Calculated properties

MoOI2⁺ → I⁺ + MoOI in the gas phase
functional: ωB97M-V//ωB97X-D3(BJ)
remark: not checked against measurements; includes a large, rough spin-orbit shift
energy of dissociation at 0 K: 4.50 eV

rutile tin dioxide (P42/mnm), gold at an interstitial site
functional: DD-RSH-CAM
remark: a lower state may be missing; a further charge may be stable; the carriers may be the host's own; a charge may not be stable; this method missed its lab check
highest stable charge state: 4 e

lone Ru adatom on the Si-alloyed Cu(100) surface, with Si in 25% of top-layer sites
functional: r²SCAN+rVV10
remark: functionals disagree on its spin; the added element's arrangement is assumed
shortest distance to an Cu atom at the transition state of the lowest-barrier hop: 2.35 Å
saddle-point height over the outermost atom of the clean surface, lowest-energy hopping path: 1.71 Å
Bader charge at the transition state of the lowest-barrier hop: 0.09 e
absolute value of the Hirshfeld-projected spin moment on the adatom, easiest-hop TS: 2.28 μ_B

β-phase Si3N4(0001) covered by 6.0 OH and 6.0 NH per nm², reaction O-H* + Hf(NMe2)4 → O-Hf(NMe2)3* + HNMe2 (Hf(NMe2)4 = tetrakis(dimethylamido)hafnium) at a full inhibitor layer of bis(dimethylamino)dimethylsilane (bound by SiMe2(NMe2)2 + H* → SiC4H12N* + C2H7N; 2.0 per nm²), less one molecule per cell,, cell footprint 1.50 nm²
functional: optB88-vdW//r²SCAN+rVV10
remark: not checked against measurements; the slab has a lower form
ΔE_rxn (separated reactants → adsorbed products): -1.96 eV

hcp Ru(10-10) with a flat, clean surface, cut with its top layer 0.78 Å above the next, primitive surface cell
functional: LAK + Boltzmann transport
remark: the same calculation in r2SCAN missed its lab check
diffuse scattering fraction 1 - p (0 for specular scattering): 0.441
resistivity size-effect coefficient per surface, Δρ × t, thick-film limit, average over current directions: 2.98 μΩ cm nm
dρ/d(1/t) per surface in the thick-film limit, J ∥ [1-210]: 3.25 μΩ cm nm
dρ/d(1/t) per surface in the thick-film limit, J ∥ [0001]: 2.73 μΩ cm nm
1 - p, unrelaxed (0 for a specular surface): 0.379
surface-scattering contribution to the resistivity–thickness product per surface, thick-film limit, for fully diffuse scattering (p = 0): 6.76 μΩ cm nm

Si(nPr)(OMe)3 adsorbed on dried amorphous SiO2, with strained, exposed Si and 1.4 free OH per nm², coverage 0.69 per nm², intact
functional: r²SCAN+rVV10
remark: one small patch, and a learned potential made the glass; the surface is metastable, as it has a lower form
net charge of the adsorbed species by Bader partitioning: 0.04 e
adsorption-induced vacuum level shift: -1.20 eV

clean anatase TiO2(101), surface Ti atom (bonded to 5 O, and to N of the adsorbate; 0.4 Å below the adsorbate-free surface's top heavy atom) beside the adsorbed product of the step SiMe3(NMe2) → SiMe3* + NMe2*, adsorbed at an areal density of 0.86/nm²
functional: r²SCAN on r²SCAN+rVV10 geometries
remark: the product may have lower forms
Bader effective charge of titanium in the ground state: 2.25 e
q_Bader(Ti) with the core hole (hole charge included): 2.02 e

alpha-alumina, carbon-hydrogen pair (C_O–H_i), minimum-energy configuration at every charge state
functional: r2SCAN
remark: not checked against measurements
Ω_rel at q = 0: 6.5 Å^3

(N2)_i in amorphous In–Ga–Zn–O (In:Ga:Zn = 1:2:1), located by a void, where at net charge 0 it sits as N2 in molecular form, one N free of metal bonds and the other forming a 2.50 Å In–N bond, electron chemical potential at the CBM, referred to gaseous N2
functional: r2SCAN
remark: a learned potential made the glass; not checked against measurements; without dispersion; one site in one model
defect formation energy E^f[X^q] for q = 0: 0.47 eV

amorphous InGaZnO4 (a-InGaZnO4), O atom (bonded to 1 In, 1 Ga and 2 Zn; to 2 In, 1 Ga and 1 Zn without the defect; 2.98 Å from the defect) at interstitial H (charge -1; as H on metal; nearest metals Zn at 1.6 Å, In at 2.0 Å, Zn at 2.5 Å, Zn at 2.5 Å and Ga at 3.0 Å)
functional: LAK on r²SCAN geometries
remark: such values missed their lab check; a learned potential made the glass; usually not the lowest form at this charge
oxygen-17 quadrupolar coupling C_Q: -2.31 MHz

SiCl3OH adsorbed on Si-terminated hexagonal MoSi2(10-11)
functional: rev-vdW-DF2
intramolecular O–H bond length of the adsorbed species: 0.98 Å
intramolecular O–Si bond length of the adsorbed species: 1.62 Å
maximum Si-Cl bond length within the adsorbate: 2.06 Å

amorphous InZnO_x (In/Zn = 5/1), O atom (bonded to 3 In at 2.09 to 2.13 Å), defect-free, melt-quenched sample 1
functional: HSE06 on r²SCAN geometries
remark: such values missed their lab check; a learned potential made the glass
oxygen-17 quadrupolar coupling C_Q: 5.48 MHz

MoOCl4 adsorbed on Mo(321)
functional: rev-vdW-DF2
vibrational zero-point energy change accompanying adsorption: 0 eV
net charge of the adsorbed species by Bader analysis: -2.13 e
adsorbate-induced work function change, one adsorbate per 1.11 nm²: 0.71 eV
upper end of the adsorbate's harmonic vibrational spectrum: 602 cm⁻¹

CH3CHCHC surface species on a Mo3Si(110) slab with silicon termination
functional: optB88-vdW//rev-vdW-DF2
remark: the same calculation in rev-vdW-DF2 missed its lab check
formation energy relative to CH4(g) and H2(g): 3.47 eV

the reaction SiFCH3* → CH3* + SiF* on Si-terminated C54-TiSi2(111)
functional: rev-vdW-DF2
remark: not checked against measurements
ΔEr (each adsorbed species calculated separately): 0.49 eV

gas-phase dissociative electron attachment e⁻ + Ti(C5Me5)(OMe) → Ti(OMe) + C5Me5⁻
functional: r²SCAN-D4//ωB97X-D3(BJ)
remark: not checked against measurements; a ground state's spin is unsure
reaction threshold energy from thermochemistry at 0 K: 3.02 eV